Simulation summary

compound  case  method  nearest-neighbor Cl-Sn distance (charge state +1) [Å]  off-centre displacement of the Cl atom at charge +1 [Å]
romarchite (SnO)  Cl_O defect  HSE06 hybrid DFT  2.54  0.68